Calculated properties

Hf3TiCN3 (P4mm); HSE06 (remark: doubtful: it includes the strain energy of another functional's geometry); formation energy per atom -1.61 eV/atom
SnSi₄O₉ (C2); r2SCAN; formation energy per atom -2.68 eV/atom